DFT results

Compound  Space group  Theory  Theoretical band gap [eV]
ordered Sr0.5Ca0.5Te  R-3m  r2SCAN+rVV10  1.96